{"formula": "Ni-site S at the (110) twin boundary in NiSi (MnP structure type)", "case": "area per solute atom of 0.68 nm²", "xc": "DFT (r2SCAN)", "remark": "not checked against measurements", "segregation energy from a substitutional site in bulk NiSi (negative if bound) (most stable site) [eV]": -0.59}